Computed values

Q: What does r²SCAN+rVV10 give for MoCl5 adsorbed on Cl-terminated Ge(100)-(2×1) with one Cl per dimer atom (0.78 intact molecules per nm²)?
A: The shortest nonbonded Mo···Cl distance between adsorbate Mo and surface Cl is 4.03 Å and the largest Mo-Cl bond length change upon adsorption is 0.090 Å.

Task: estimate the LAK with a full core hole on r²SCAN geometries result for an O atom (of a hydroxyl; neighbours Ga at 1.83 Å (which has 4 O), Ga at 1.94 Å (4 O); H at 1.006 Å; 1.01 Å from the defect) at interstitial H (charge +1; as a hydroxyl; nearest metals Ga at 2.3 Å, Ga at 2.4 Å, Ga at 2.4 Å, Ga at 2.5 Å and Ga at 2.9 Å) in amorphous Ga2O3 (remark: such values missed their lab check; a learned potential made the glass).
Answer: ΔE_onset (O K-edge XAS, relative to the same atom without the defect) 2.37 eV and centre-of-gravity shift of the O K-edge absorption spectrum with respect to the same atom in the defect-free cell 1.32 eV